harmonic transition-state theory on r2SCAN+rVV10//rev-vdW-DF2 predicts that the reaction Rh(EtCp)(cod)* → Rh(cyclo[C(CHCH3)CHCHCHCH])(cod)* + H* on Rh(111) (cod: 1,5-cyclooctadiene) (remark: the same calculation in rev-vdW-DF2 missed its lab check on barriers; an adsorbate's ring lies on the surface, and has nearly left its metal; the slab's lower magnetic state isn't used) has a log10 of the site-normalized backward rate constant in s⁻¹ at unit coverages, 300 °C of -6.8.
HSE06 predicts that the W-Y pair (W$_{\mathrm{Hf}}$–Y$_{\mathrm{Zr}}$) in ordered Hf$_{0.5}$Zr$_{0.5}$O$_2$ in Pc (polar orthorhombic phase, Hf and Zr in alternate (001) planes, charge -1, spin 1, about C1 symmetry, nucleus: Y with 8 O at 2.18 to 3.06 Å, part of the defect, 3.74 Å from the atom with the most spin) has a net unpaired spin inside the atomic Voronoi polyhedron of 0.004 electrons, a net p-electron spin within the atom's projector augmented-wave sphere of 0.001 electrons and an integrated d spin density inside the atomic PAW sphere of 0.004 electrons.
HSE06 on r2SCAN geometries predicts that an O atom (bonded to 1 In and 3 Zn at 1.94 to 2.15 Å) in amorphous In-Zn-O with In:Zn = 1:5 (quenched structure 4, no defects) (remark: such values missed their lab check; a learned potential made the glass) has a ¹⁷O quadrupolar coupling constant C_Q of -3.66 MHz.
r2SCAN-D4//ωB97X-D3(BJ) predicts that the gas-phase dissociative electron attachment e⁻ + La(OAc)3 → La(OAc)2⁻ + OAc (remark: not checked against measurements) has a thermochemical onset at 0 K of 5.21 eV.
B3LYP-D4/C-PCM predicts that TS1 of aqueous Si-Ge oxidation by H$_2$O$_2$ in the SiGe cluster model SiF$_3$-Ge(SiH$_3$)$_3$ (3 further explicit waters, etchant at 1 mol/L, multistep oxidation; at this point: Si-O forms and H transfer) has a Si-Ge bond distance (bond to the leaving group) of 2.390 Å, a magnitude of the unstable-mode frequency of 409 1/cm, an incipient Si–O bond length of 1.908 Å and an angle between the forming bond and the leaving-group bond of 92 deg.
LAK on r2SCAN geometries gives I-doped ZnTe (F-43m, 6.25% of Te sites substituted, 1.1×10²¹ cm⁻³) (ordered neutral dopants, r2SCAN+rVV10 lattice parameters of the pristine host, spin-orbit coupling neglected) (remark: not checked against measurements) a height of the L valley above the bottom of the conduction band in the pure host of 0.256 eV and a change from undoped to doped in the band-edge-referenced energy of the L conduction valley of 0.030 eV.
HSE06 predicts that interstitial-type O defect near the boundary of non-crystalline HfO$_2$ on non-crystalline Al$_2$O$_3$ (charge-dependent bonding (0: 2 Al + 1 O, -2: 3 Al), 4.9 Å within a-Al$_2$O$_3$ from interface 1) (remark: one site in one model; the defect moves or rebonds away from this site; its depth differs with its charge) has a total spin magnetic moment (q = -1) of 1 μ_B, an O–Al bond length, the shortest bond of the O atom, in charge state -1 of 1.777 Å, a Q(O) from IAO analysis, charge state -1 of -0.91 e and a maximum Hirshfeld spin moment on a single atom (O), charge state -1 of 0.58 μ_B.
HSE06 on r2SCAN geometries gives a recoiling Mo atom in MoS2 (2H polytype, bonded to 6 S, 150-atom cell at 0 K, at r2SCAN+rVV10's lattice, kicked about 3° off [10-10], 65° from pointing at a bonded neighbour, on a line that passes 1.4 Å from the Mo atom 2.8 Å ahead, one trajectory after a recoil of 51.4 eV) (remark: not checked against measurements) a highest potential energy of any trajectory frame, referenced to the ideal crystal of 42.94 eV.